Calculated properties

When hexagonal AuInSc (space group P6₃/mmc, #194) is calculated with DFT (r2SCAN), the ħω_p (intraband, unscreened) is 5.40 eV, the minimum unscreened plasma energy over polarizations is 4.66 eV, the lowest plasmon energy is 11.80 eV, the localised surface plasmon Q factor (−ε1/ε2) for 633 nm light is 0.18, the solar absorptance of an opaque sample is 40 % and the visible light transmission (VLT) through a 10 nm film is 25 %.
We ran DFT (r2SCAN) on monoclinic GeSiZr₂ (space group P2₁/m, #11) and found that its ħω_p (intraband, unscreened) is 2.62 eV, its minimum unscreened plasma energy over polarizations is 2.55 eV, its lowest plasmon energy is 17.78 eV, its solar absorptance of an opaque sample is 46 %, its visible light transmission (VLT) through a 10 nm film is 28 % and its width of the hyperbolic region is 0.00 eV.
When cubic IrMnRuSi (space group F4̄3m, #216) is calculated with DFT (r2SCAN), the ħω_p (intraband, unscreened) is 3.12 eV, the lowest plasmon energy is 20.04 eV, the solar absorptance of an opaque sample is 49 %, the visible light transmission (VLT) through a 10 nm film is 23 % and the average imaginary part of the interband relative permittivity (800–2500 nm) is 20.
When tetragonal FeGeMg (space group P4/nmm, #129) is calculated with DFT (r2SCAN), the ħω_p (intraband, unscreened) is 4.71 eV, the minimum unscreened plasma energy over polarizations is 3.88 eV, the lowest plasmon energy is 16.51 eV, the localised surface plasmon Q factor (−ε1/ε2) for 633 nm light is 0.06, the solar absorptance of an opaque sample is 47 % and the visible light transmission (VLT) through a 10 nm film is 37 %.
We ran DFT (r2SCAN) on trigonal CHfSbZr (space group P3̄m1, #164) and found that its ħω_p (intraband, unscreened) is 4.97 eV, its minimum unscreened plasma energy over polarizations is 4.01 eV, its lowest plasmon energy is 18.53 eV, its localised surface plasmon Q factor (−ε1/ε2) for 633 nm light is 0.27, its solar absorptance of an opaque sample is 43 % and its visible light transmission (VLT) through a 10 nm film is 32 %.
When Ni4Cu3Sn (space group Pmma) is calculated with DFT (r2SCAN), the ħω_p (intraband, unscreened) is 4.32 eV, the minimum unscreened plasma energy over polarizations is 4.08 eV, the lowest plasmon energy is 13.92 eV, the localised surface plasmon Q factor (−ε1/ε2) for 633 nm light is 0.47, the solar absorptance of an opaque sample is 36 % and the visible light transmission (VLT) through a 10 nm film is 29 %.
We ran DFT (r2SCAN) on cubic Ag₃O₄Sr (space group Pm3̄n, #223) and found that its ħω_p (intraband, unscreened) is 2.94 eV, its lowest plasmon energy is 1.68 eV, its width of the transparent region above the plasmon frequency is 0.12 eV, its solar absorptance of an opaque sample is 57 %, its visible light transmission (VLT) through a 10 nm film is 64 % and its average imaginary part of the interband relative permittivity (800–2500 nm) is 11.
We ran DFT (r2SCAN) on C54 Ge₂Ti (space group Fddd, #70) and found that its ħω_p (intraband, unscreened) is 5.03 eV, its minimum unscreened plasma energy over polarizations is 4.91 eV, its lowest plasmon energy is 18.36 eV, its solar absorptance of an opaque sample is 43 %, its visible light transmission (VLT) through a 10 nm film is 20 % and its width of the hyperbolic region is 0.00 eV.
We ran DFT (r2SCAN) on hexagonal As₂Hf₆V (space group P6̄2m, #189) and found that its ħω_p (intraband, unscreened) is 2.28 eV, its minimum unscreened plasma energy over polarizations is 2.21 eV, its lowest plasmon energy is 18.90 eV, its localised surface plasmon Q factor (−ε1/ε2) for 633 nm light is 0.02, its solar absorptance of an opaque sample is 43 % and its visible light transmission (VLT) through a 10 nm film is 22 %.
When tetragonal Rh₂SnTa (space group I4/mmm, #139) is calculated with DFT (r2SCAN), the ħω_p (intraband, unscreened) is 3.71 eV, the lowest plasmon energy is 15.75 eV, the solar absorptance of an opaque sample is 48 %, the visible light transmission (VLT) through a 10 nm film is 21 %, the width of the hyperbolic region is 0.00 eV and the average imaginary part of the interband relative permittivity (800–2500 nm) is 26.
When tetragonal GeIr₄Si₃Y₂ (space group P4̄m2, #115) is calculated with DFT (r2SCAN), the ħω_p (intraband, unscreened) is 4.03 eV, the minimum unscreened plasma energy over polarizations is 2.18 eV, the lowest plasmon energy is 19.56 eV, the localised surface plasmon Q factor (−ε1/ε2) for 633 nm light is 0.07, the solar absorptance of an opaque sample is 45 % and the visible light transmission (VLT) through a 10 nm film is 29 %.
When NbPtAu (space group Cmcm) is calculated with DFT (r2SCAN), the ħω_p (intraband, unscreened) is 5.06 eV, the minimum unscreened plasma energy over polarizations is 3.67 eV, the lowest plasmon energy is 12.73 eV, the localised surface plasmon Q factor (−ε1/ε2) for 633 nm light is 0.25, the solar absorptance of an opaque sample is 36 % and the visible light transmission (VLT) through a 10 nm film is 21 %.
We ran DFT (r2SCAN) on tetragonal B₂Co₂LaN (space group I4/mmm, #139) and found that its ħω_p (intraband, unscreened) is 2.81 eV, its minimum unscreened plasma energy over polarizations is 2.59 eV, its lowest plasmon energy is 9.48 eV, its solar absorptance of an opaque sample is 46 %, its visible light transmission (VLT) through a 10 nm film is 23 % and its width of the hyperbolic region is 0.00 eV.
When orthorhombic Al₃MoNb₁₂ (space group Pmmm, #47) is calculated with DFT (r2SCAN), the ħω_p (intraband, unscreened) is 2.96 eV, the minimum unscreened plasma energy over polarizations is 2.77 eV, the lowest plasmon energy is 20.03 eV, the localised surface plasmon Q factor (−ε1/ε2) for 633 nm light is 0.26, the solar absorptance of an opaque sample is 33 % and the visible light transmission (VLT) through a 10 nm film is 16 %.
We ran DFT (r2SCAN) on AuCu3-type Ir₃U and found that its ħω_p (intraband, unscreened) is 4.57 eV, its lowest plasmon energy is 14.85 eV, its solar absorptance of an opaque sample is 41 %, its visible light transmission (VLT) through a 10 nm film is 16 % and its average imaginary part of the interband relative permittivity (800–2500 nm) is 44.
When Ba3Fe2GaO9 (space group P-3m1) is calculated with r2SCAN+U, the ħω_p (intraband, unscreened) is 1.72 eV, the minimum unscreened plasma energy over polarizations is 1.56 eV, the solar absorptance of an opaque sample is 66 %, the visible light transmission (VLT) through a 10 nm film is 68 %, the width of the hyperbolic region is 0.00 eV and the average imaginary part of the interband relative permittivity (800–2500 nm) is 11.
We ran DFT (r2SCAN) on orthorhombic Al₂CoSc (space group Cmcm, #63) and found that its ħω_p (intraband, unscreened) is 4.05 eV, its minimum unscreened plasma energy over polarizations is 3.63 eV, its lowest plasmon energy is 15.97 eV, its solar absorptance of an opaque sample is 42 %, its visible light transmission (VLT) through a 10 nm film is 22 % and its width of the hyperbolic region is 0.00 eV.
We ran DFT (r2SCAN) on orthorhombic Cu₂Ga₉Y₃ (space group Immm, #71) and found that its ħω_p (intraband, unscreened) is 4.26 eV, its minimum unscreened plasma energy over polarizations is 3.61 eV, its lowest plasmon energy is 14.49 eV, its solar absorptance of an opaque sample is 38 %, its visible light transmission (VLT) through a 10 nm film is 16 % and its width of the hyperbolic region is 0.00 eV.
We ran DFT (r2SCAN) on orthorhombic Pd₃PtW₂ (space group Pmm2, #25) and found that its ħω_p (intraband, unscreened) is 5.40 eV, its minimum unscreened plasma energy over polarizations is 3.48 eV, its solar absorptance of an opaque sample is 39 %, its visible light transmission (VLT) through a 10 nm film is 15 %, its width of the hyperbolic region is 0.08 eV and its average imaginary part of the interband relative permittivity (800–2500 nm) is 33.
We ran DFT (r2SCAN) on YPt2CuGa (space group I-4m2) and found that its ħω_p (intraband, unscreened) is 5.06 eV, its minimum unscreened plasma energy over polarizations is 4.86 eV, its lowest plasmon energy is 12.74 eV, its localised surface plasmon Q factor (−ε1/ε2) for 633 nm light is 0.53, its solar absorptance of an opaque sample is 36 % and its visible light transmission (VLT) through a 10 nm film is 34 %.
When Ca2GaGe (space group P21/m) is calculated with DFT (r2SCAN), the ħω_p (intraband, unscreened) is 2.59 eV, the minimum unscreened plasma energy over polarizations is 1.58 eV, the lowest plasmon energy is 12.73 eV, the solar absorptance of an opaque sample is 57 %, the visible light transmission (VLT) through a 10 nm film is 28 % and the width of the hyperbolic region is 0.22 eV.
When trigonal Mn₄Ti₅ (space group P3̄m1, #164) is calculated with DFT (r2SCAN), the ħω_p (intraband, unscreened) is 3.07 eV, the minimum unscreened plasma energy over polarizations is 2.64 eV, the lowest plasmon energy is 9.14 eV, the solar absorptance of an opaque sample is 45 %, the visible light transmission (VLT) through a 10 nm film is 27 % and the width of the hyperbolic region is 0.00 eV.
We ran DFT (r2SCAN) on CaLaCo4B4 (space group P4/mmm) and found that its ħω_p (intraband, unscreened) is 3.14 eV, its minimum unscreened plasma energy over polarizations is 2.99 eV, its lowest plasmon energy is 14.24 eV, its solar absorptance of an opaque sample is 51 %, its visible light transmission (VLT) through a 10 nm film is 37 % and its width of the hyperbolic region is 0.00 eV.
When monoclinic Ir₃PdSn₄ (space group P2/m, #10) is calculated with DFT (r2SCAN), the ħω_p (intraband, unscreened) is 5.97 eV, the minimum unscreened plasma energy over polarizations is 4.48 eV, the lowest plasmon energy is 15.91 eV, the localised surface plasmon Q factor (−ε1/ε2) for 633 nm light is 0.45, the solar absorptance of an opaque sample is 39 % and the visible light transmission (VLT) through a 10 nm film is 32 %.